Simulation summary

* GaAl$_{2}$Sb$_{3}$ [P2, no. 3], Zn$_{Ga}$, 1 in 4: DFT-PBEsol substitution energy E$_{sub}$ 0.5 eV
* Ba$_{2}$GeNAs [P2$_{1}$/m, no. 11], H$_{i}^{×}$, 40-atom cell, from the pure elements: PET-OMAD-S (machine-learned potential) defect formation enthalpy ΔH$_{f}$ -0.3 eV
* CuBiO$_{2}$ [C2/m, no. 12]: r2SCAN+D3(BJ) effective mass of electrons 0.37 mₑ
* Hf2ZnC [P63/mmc], (10-10) surface, 5.6 Å film: DFT (LDA) (remark: doubtful: it includes the strain energy of another functional's geometry) surface energy γ 2.4 J m⁻²
* ordered Si$_{3.5}$Ge$_{2.5}$C [C2, no. 5]: DFT-PBEsol E$_{form}$ 0.1 eV atom⁻¹
* Zr$_{5}$TiZn$_{6}$ [Cmmm, no. 65]: DFT-r2SCAN E$_{form}$ -0.3 eV atom⁻¹
* HfZr$_{3}$NbN$_{5}$ [I4mm, no. 107], Hf$_{Zr}^{×}$ (site 2 of 3), 50-atom cell: DFT-r2SCAN mean outward NN displacement Δr around the defect -0.037 Å, maximum atomic displacement in the host lattice 0.049 Å
* ScRhPtIn [I-4m2]: mBEEF (remark: doubtful: it includes the strain energy of another functional's geometry) E$_{form}$ -1.0 eV atom⁻¹
* In3Ga2Al3N8 [Cmm2], neutral Ga vacancy (site 1 of 2), 32-atom cell, from the pure elements: mBEEF (remark: doubtful: it includes the strain energy of another functional's geometry) defect formation enthalpy ΔH$_{f}$ 5.7 eV
* FeCoHfSi$_{2}$ [I$\bar{4}$m2, no. 119]: DFT-r2SCAN D(E) averaged from about 0.4 eV below to about 0.4 eV above E$_{F}$ 0.452 states/eV per atom
* ZrPd$_{3}$ [I4/mmm, no. 139]: EAM (force field) wavenumber of the lowest-lying optical phonon at the Brillouin zone centre (negative if imaginary) 118.1 cm-1
* NbCo$_{4}$Pt [F$\bar{4}$3m, no. 216], Va$_{Pt}^{×}$, 24-atom cell, from the pure elements: DFT-HSE06 (remark: doubtful: it includes the strain energy of another functional's geometry) defect formation enthalpy ΔH$_{f}$ 3.0 eV
* MnAg$_{3}$Se$_{4}$ [I$\bar{4}$2m, no. 121], Fe$_{Mn}$, 1 in 4: HSE03 total spin magnetic moment of the cell 9.394 μ_B, largest local magnetic moment (spin contribution) 3.895 μ_B
* CaNi$_{4}$O$_{8}$ [R$\bar{3}$m, no. 166]: DFT (LDA) D(E) averaged from about 0.4 eV below to about 0.4 eV above E$_{F}$ 0.596 states/eV per atom, electron spin polarization in an energy window around E$_{F}$ 29.49 %, largest local magnetic moment (spin contribution) 1.123 μ_B
* Sc$_{4}$Zn$_{3}$Al [R$\bar{3}$m, no. 166], Va$_{Sc}^{×}$ (14-fold site), 32-atom cell: DFT-r2SCAN mean outward NN displacement Δr around the defect -0.057 Å, maximum atomic displacement in the host lattice 0.270 Å
* KInO2 [P63/mmc], (11-20) surface, 6.6 Å film: DFT-HSE06 surface energy γ 0.8 J m⁻²